O6Si2Ti in C2, +0.8% uniaxial strain parallel to [010]; rigid-ion Morse (force field); strain-induced change in total energy 0.165 meV per atom; longitudinal stress in uniaxial tension (+) or compression (−) 0.464 GPa
O4SiTi in Cmmm, (001) plane strained biaxially by -1.5%; DFT (PBEsol); strain-induced change in total energy 6.376 meV per atom; average of the two in-plane principal stresses (tension taken as positive) -7.325 GPa
STeTi, sheet, strained +1% along both in-plane axes; SevenNet-l3i5 (machine-learned potential); strain-induced change in total energy 1.181 meV per atom; mean in-plane stress (σxx + σyy)/2 (negative in compression) 0.493 N/m
Zn2SnGeN4 in Pc, +1% uniaxial strain along [100]; PET-OMat-S (machine-learned potential); strain-induced change in total energy 1.017 meV per atom; longitudinal stress in uniaxial tension (+) or compression (−) 2.532 GPa
GeO6Si2 in C2, (001) plane strained biaxially by +2.25%; SevenNet-0 (machine-learned potential); strain-induced change in total energy 2.888 meV per atom; average of the two in-plane principal stresses (tension taken as positive) 1.489 GPa
ordered Hf0.25Zr0.75O2 in P-4m2, -0.8% uniaxial strain parallel to [001]; MACE-MPA-0 (machine-learned potential); strain-induced change in total energy 0.627 meV per atom; longitudinal stress in uniaxial tension (+) or compression (−) -2.183 GPa
AgCu3O2 in Cmce, (001) plane strained biaxially by +1%; PET-OMAD-S (machine-learned potential); strain-induced change in total energy 0.305 meV per atom; average of the two in-plane principal stresses (tension taken as positive) 0.315 GPa
InOCl, sheet, -1.2% biaxial strain in its plane; DFT (PBE); strain-induced change in total energy 2.834 meV per atom; mean in-plane stress (σxx + σyy)/2 (negative in compression) -1.466 N/m